Calculated properties

At the PET-OMAD-S (machine-learned potential) level, In5Sb3S (P63/mcm) (remark: without LO-TO splitting) shows a top optical phonon of 218 cm⁻¹. According to SevenNet-l3i5 (machine-learned potential), tetragonal Ir₅Cu (P4/mmm, #123) (remark: without LO-TO splitting) has a top optical phonon of 231 cm⁻¹. At the SevenNet-0 (machine-learned potential) level, trigonal WNbSi₄C₆ (P3m1, #156) (remark: without LO-TO splitting) shows a top optical phonon of 825 cm⁻¹. According to DFT-PBEsol, tetragonal Gd₂Zn₂In (P4/mbm, #127) (remark: without LO-TO splitting) has a top optical phonon of 203 cm⁻¹. According to PET-OMat-S (machine-learned potential), orthorhombic WMoIr₂Ni₄ (Amm2, #38) (remark: without LO-TO splitting) has a top optical phonon of 242 cm⁻¹. According to EAM (force field), rhombohedral Mo₃Co₃Al₂ (R32, #155) (remark: without LO-TO splitting) has a top optical phonon of 311 cm⁻¹. At the PET-MAD-S 1.6 (machine-learned potential) level, tetragonal Au₂CdSiTe₄ (I4̄2m, #121) (remark: without LO-TO splitting) shows a top optical phonon of 327 cm⁻¹. At the DFT-r2SCAN level, hexagonal AsSeF (P6₃mc, #186) (remark: without LO-TO splitting) shows a top optical phonon of 328 cm⁻¹. At the SevenNet-0 (machine-learned potential) level, La2PbTiO6 (R3) (remark: without LO-TO splitting) shows a top optical phonon of 596 cm⁻¹. At the PET-OMat-S (machine-learned potential) level, trigonal SrEu₂Al₆Ge₆ (P3̄1m, #162) (remark: without LO-TO splitting) shows a top optical phonon of 284 cm⁻¹. At the PET-OMat-S (machine-learned potential) level, In3GaP4O16 (C2) (remark: without LO-TO splitting) shows a top optical phonon of 889 cm⁻¹. According to SevenNet-0 (machine-learned potential), rhombohedral CdHg₃S₃Se (R3m, #160) (remark: without LO-TO splitting) has a top optical phonon of 232 cm⁻¹.